First-principles data

We ran r²SCAN with semicore states on an O atom (bonded to 1 In and 2 Ga at 1.87 to 2.07 Å) in low-density amorphous structure of InGaZnO$_{4}$ at 5.24 grams per cubic centimetre (pristine, quenched model 6) (remark: such values missed their lab check; a learned potential made the glass) and found that its ¹⁷O quadrupolar coupling constant C_Q is 4.88 MHz.